Computed values

According to SevenNet-l3i5 (machine-learned potential), Sn₄Ge₃Si₅ (space group Cm, monoclinic) ((100) in-plane biaxial strain of +1%) has a V/N of 28 Å³ per atom. At the DFT (PBE) level, Co₃Li₂B₂ (space group Pbam, orthorhombic) shows a formation energy per atom of -0.2 eV/atom. According to DFT (PBE), SnWSe4 (space group P2/m) has an average DOS within approximately ±0.2 eV of the Fermi level of 0.367 states/eV per atom. According to DFT (PBEsol), HfTe₂ (space group P-3m1, trigonal) (remark: doubtful: it includes the strain energy of another functional's geometry) has a formation energy per atom of -0.8 eV/atom. According to rSCAN, Mg4CdS5 (space group I-4m2) has an average electron effective mass of 0.28 m_e. According to HSE06@PBE, ordered In₀.₁₂₅Ga₀.₇₅Al₀.₁₂₅N (space group Cm, monoclinic) (uniaxial strain ε = +1.5% along [100]) has a calculated E_g (direct) of 2.627 eV. According to DFT (PBEsol), MoMg₂P₂F (space group P-6m2, hexagonal) has an average DOS within approximately ±0.2 eV of the Fermi level of 0.273 states/eV per atom. According to PET-OMat-S (machine-learned potential), CoNbSi₂ (space group P4/mmm, tetragonal) has a formation energy per atom of -0.3 eV/atom.